DFT results

CsTmS2 [P63/mmc] by r²SCAN+rVV10 → ΔH_f -2.17 eV atom⁻¹
Ti4Cd5N3 [R3m] by r2SCAN → ΔH_f -1.02 eV atom⁻¹
Li4NaRbSb2 [R-3m, No. 166] by r²SCAN+rVV10 → ΔH_f -0.65 eV atom⁻¹
Nb2O11P2Sr [Cm, No. 8] by r2SCAN → ΔH_f -2.83 eV atom⁻¹
Bi2Ni [P-3m1, No. 164] by r2SCAN → ΔH_f 0.04 eV atom⁻¹
OPr2Se2 [P21/c, No. 14] by HSE06 → ΔH_f -2.64 eV atom⁻¹
BiSn2U [P4/mmm, No. 123] by r2SCAN → ΔH_f -0.18 eV atom⁻¹
Gd5Ni3 [I4/mcm, No. 140] by r2SCAN → ΔH_f -0.19 eV atom⁻¹